Simulation summary

Compound	Symmetry	Method	Maximum ρλ over the transport axes [×10⁻¹⁶ Ω m²]
Hg2ZrMg	P4/mmm	r²SCAN	15.4
Ti2Ru3Si	Cmmm	r²SCAN	51.5
Y2Rh5Zn2Ga	P4/mbm	r²SCAN	23.0
ordered Ba0.25Sr0.5Ca0.25	Pmmm	r²SCAN	61.2
In3ZnSr2	Cm	r²SCAN	35.1
Pt6Ni2LaCaB2	Cmmm	r²SCAN	32.1
Pd15Ga4Bi	P4/mmm	r²SCAN	30.0
Ca3Sn4Te8	C2/m	r2SCAN+rVV10	88.7